Calculated properties

Formula, Symmetry, System, Theory, Mean U by linear response [eV], Mean V to the ligands by linear response [eV], D share of the valence-band top by PBEsol+U+V [%]
TiV(PO₄)₃, "R3̄, no. 148", element: V, PBEsol+U+V, 7.97, 1.73, 1
LiMn₁₁Ge₁₁O₃₂(CO₄), "P1, no. 1", element: Mn, PBEsol+U+V, 6.70, 0.88, 27
LiCa₇Fe₈Te₈O₄₈, "P1, no. 1", element: Fe, PBEsol+U+V, 7.16, 1.14, 10
Zn₅Ni₂₄FeO₃₀, "C2/m, no. 12", element: Fe, PBEsol+U+V, 6.75, 0.64, 15
Ta₂MoO₈, "Cmcm, no. 63", element: Mo, PBEsol+U+V, 5.51, 1.65, 1
ZnV3O8, Iba2, element: V, PBEsol+U+V, 6.68, 1.43, 10
Mg₈Mo₁₆O₃₁N, "P1, no. 1", element: Mo, PBEsol+U+V, 4.31, 0.84, 63